[r²SCAN+rVV10] F-terminated Si(100)-(2×1), one F per dimer atom, etch step (*Si)SiF3 + Cl(g) → *Si• + SiClF3(g) (Cl• breaking the last Si-Si back bond; once the site has reacted with 2 F2), 1.18 nm² cell: interatomic Si-Cl distance in the activated complex (bond made by the reaction) = 2.79 angstrom, Si-Si interatomic distance at the saddle point, a bond the reaction breaks = 2.37 angstrom, lower bound on the imaginary frequency of the transition state = 186 cm^-1